Calculated properties

r2SCAN meta-GGA predicts that v_C–B_Si in 4H-SiC in #186 (4H polytype, charge 0, Cs symmetry, local vibrational mode: the highest of 2, mostly of atoms other than the defect's B, in a phonon gap) (remark: its lab check passed, but had no case like this) has a ¹¹B→¹⁰B isotope shift of the harmonic frequency for the defect's B atom of 0.9 cm-1.